DFT results

Compound & Space group & System & Theory & Remark & Result \\
\hline
C15 TiCo$_{2}$ & Fd$\bar{3}$m & Ir$_{Co}$ center, substituted fraction x = 1/16 & DFT (PBEsol) & - & electronic DOS in a window of about ±0.4 eV centered on the Fermi energy 1.396 states/eV per atom \\
monoclinic Pb$_{5}$SSe$_{2}$Te$_{2}$ & C2/m & - & DFT (PBEsol) & doubtful: it relaxed to a cell whose proportions differ from the given one's by over 8% & second-order elastic constant C$_{13}$ 39.67 GPa; second-order elastic constant C$_{33}$ 71.80 GPa; second-order elastic constant C$_{44}$ 46.90 GPa; Poisson's ratio from the Hill-averaged bulk and shear moduli 0.261; longitudinal sound velocity v$_{l}$ (polycrystalline) 3.290 km/s; polycrystalline shear wave velocity 1.872 km/s \\
CoPt5 & P4/mmm & (110) surface, 7.7 Å film & hybrid DFT (HSE06) & - & calculated electronic band gap 0.0 eV \\
tetragonal WRh & P4/mmm & - & DFT (LDA) & - & electronic DOS in a window of about ±0.2 eV centered on the Fermi energy 0.502 states/eV per atom; average v$_{F}$ 7.161 10⁵ m/s \\
cubic CaMgYZn & F$\bar{4}$3m & (110) surface, 5.2 Å thin film & DFT (LDA) & - & electronic DOS in a window of about ±0.2 eV centered on the Fermi energy 0.689 states/eV per atom \\
hexagonal Zr$_{6}$TiBi$_{2}$ & P$\bar{6}$2m & Hf$_{Zr}$ center (14-fold site), 16.7% Hf doping & DFT (LDA) & - & electronic DOS in a window of about ±0.4 eV centered on the Fermi energy 0.776 states/eV per atom \\
tetragonal TiCoAl$_{2}$ & P4/mmm & V$_{Al}$[0] center, cell size N$_{atoms}$ = 32 & DFT (r2SCAN) & - & average outward breathing displacement of the defect's nearest neighbours -0.012 Å; largest displacement of a host atom 0.038 Å \\
monoclinic Mg$_{7}$ZnO$_{8}$ & Cm & O$_{i}$[0] center, 32-atom simulation cell, with respect to the elemental phases & DFT (PBEsol) & - & ΔE$_{f}$ 1.3 eV \\